Calculated properties

compound  space group  system  method  remark  work function φ [eV]  experimental value
pyrite-type rhodium diselenide  -  (001) face, slab thickness = 9.1 Å  PBE  -  4.72  -
BaTl2  P63/mmc, hexagonal  (10-11) face, slab thickness = 8.0 Å  LDA  -  3.40  -
CoFeO4  P2/m, monoclinic  2D sheet, 2-layer  PBE+D3(BJ)  -  7.51  -
HfNbSSeTe2  -  Cl substitutional on Se (Cl_Se) in a sheet, 1/6 substitution  PBEsol  -  4.84  -
3R-MoSSe  R3m, rhombohedral  2D sheet, 4-layer  PBE+D3(BJ)  doubtful  5.72  -
AuAg  R-3m  (11-20) surface, 8.6 Å film  PBEsol  -  4.69  -
Mo2Nb  Fmmm, orthorhombic  (010) face, slab thickness = 9.0 Å  PBE  -  4.09  -
ZrN  P63/mmc  (10-10) surface, 5.5 Å film  PBE  -  3.45  ZrN (Fm-3m): work function 3.9 eV
YCu  Pm-3m  (110) surface, 14.7 Å film  PBE  -  3.25  -
AsLaMn  -  thin film exposing the (100) face, with a thickness of about 8 Å, orientation given in the ordered crystal's own axes  PBE  -  2.62  -
HfN3TaTi  P3m1, trigonal  (11-20) face, slab thickness = 6.1 Å  r2SCAN  -  3.31  -
NiSi  -  (001) film, about 8 Å thick, with Al for the outermost Si  PBEsol  -  4.17  -
Ag3Zn  Pm-3m, cubic  (111) face, slab thickness = 9.2 Å  vdW-DF  -  4.30  -
CGeSi2  P3m1, trigonal  (11-20) face, slab thickness = 3.4 Å  LDA  -  4.72  -
AgAl  R-3m, rhombohedral  (11-20) face, slab thickness = 10.4 Å  LDA  -  4.51  -
Ge2NiPt  Pmc21, orthorhombic  (010) face, slab thickness = 12.1 Å  PBE  -  4.70  -